With r²SCAN+rVV10, we obtain for the band of the O-H stretch of weakly hydrogen-bonded OH bonded to Ga and In (one mode per cell) at the reacting site after the step O-H* + O-SiMe2(NMe2)* → (O)2SiMe2* + HNMe2 (earlier: SiMe2(NMe2)2 binds at O-H and loses NMe2 as HNMe2) on amorphous InGaZnO4 with 6.9 OH per nm² (1.2 nm² cell) (remark: such values missed their lab check in r2SCAN+rVV10; one small patch, and a learned potential made the glass; the product may have lower forms; rough for a hydrogen-bonded group) an anharmonic wavenumber (Morse estimate) of 3493 cm-1.
Calculations on a Sc–N defect pair (Sc_Ga–N_i) in alpha-GaN (charge +2, spin 1/2, about Cs symmetry, nucleus: N with 3 Ga at 1.92 to 1.96 Å and 1 Sc at 2.03 Å, 2.8 Å from the atom with the most spin, mean of 2 alike) with PBEsol on HSE06 geometries yield an isotropic ¹⁴N hyperfine coupling a of 2.42 MHz, an axial ¹⁴N hyperfine coupling b (A∥ = a + 2b) of 1.15 MHz, a quadrupole coupling eQVzz/h of ¹⁴N of -2.03 MHz and a net spin on the atom (in its Voronoi cell) of 0.020 electrons.
With r²SCAN on r²SCAN+rVV10 geometries, we obtain for an Al atom (bonded to 3 I, and to O of the surface) of intact adsorbed AlI3 on (101)-oriented α-cristobalite SiO2 with a single-silanol surface concentration of 4.9 × 10¹⁴ cm⁻² (adsorption density 0.61 nm⁻²) a Bader charge of Al (ground state) of 2.23 e, a Bader charge of Al (with the core hole, counting its charge) of 1.74 e and an adsorbate's gain of Bader electrons with the core hole (which overstates the charge transfer) of 0.14.
Calculations on a Sn–Cr defect pair (Sn_Si–Cr_i) in c-Si (charge +1, spin 5/2, about C2v symmetry, nucleus: Si with 3 Si at 2.32 to 2.39 Å, 1 Cr at 2.51 Å and 1 Sn at 2.61 Å, 2.51 Å from the atom with the most spin, mean of 2 alike) with DD-PBE0 on HSE06 geometries (remark: the isotropic part lacks core polarization) yield an isotropic ²⁹Si hyperfine coupling a of 6.25 MHz and an axial ²⁹Si hyperfine coupling b (A∥ = a + 2b) of 1.02 MHz.
Calculations on a Ga vacancy near the Al2SiO5/GaN(0001) interface (d = 6.1 Å from interface 1 into GaN, (0001) Ga-face of GaN abutting Al2SiO5, NN: 4 N) with HSE06 (remark: one site in one model; this method missed its lab check) yield an isotropic N-14 hyperfine coupling of the atom with the most spin (charge state -2) of 37.0 MHz.
With r²SCAN, we obtain for a Zn–Zn defect pair (Zn_Ga–Zn_Ga) in monoclinic Ga2O3 (most stable configuration of each charge state) (remark: its two charges lie on unlike sites or axes; not checked against measurements) a transition level above valence band (0/-1) of 0.17 eV, a pressure coefficient of the transition level's height above the valence band (0/-1) of -16 meV/GPa and a pressure coefficient of the transition level's depth below the conduction band (0/-1) of 61 meV/GPa.
With r²SCAN molecular dynamics, we obtain for one impact of a neutral 5 eV Cl atom on fluorinated monoclinic HfO2(-111), with 18.3 F per nm² (incident along the normal, aimed at a point 0.1 Å from the highest Hf atom, on a line that passes 0.54 Å from F 1.8 Å above the top and 0.10 Å from Hf at the top, slab at 0 K, depths below the host's highest atom, negative above it) (remark: one trajectory, not a mean) a distance from the projectile to its nearest atom (at 104.8 fs) of 2.50 Å, a distance from the projectile to its nearest atom (at 140.8 fs) of 2.37 Å, a distance from the projectile to its nearest atom (at 249.6 fs) of 2.81 Å, a distance from the projectile to its nearest atom (at 363.6 fs) of 3.10 Å, a distance from the projectile to its nearest atom (at 441.6 fs) of 2.91 Å and a distance from the projectile to its nearest atom (at 567.6 fs) of 3.45 Å.
With RPBE-D3(0) on r²SCAN+rVV10 geometries, we obtain for one CO2 molecule on free-standing monolayer h-BN with a triangular 16-atom hole (ten B and six N) whose 12 rim atoms are replaced by O (after relaxation the defect differs on its two sides, one called upper) (remark: r2SCAN+rVV10 missed its lab check on the few such cases measured) an adsorption energy (in its physisorption well on the way in from above, negative if bound) of -0.222 eV.